With HSE06, we obtain for AlYO3 in Pnma, orthorhombic (remark: with a line 76% as strong at 290 cm⁻¹) a strongest Raman line above 50 cm⁻¹ in HSE06 of 347 cm⁻¹.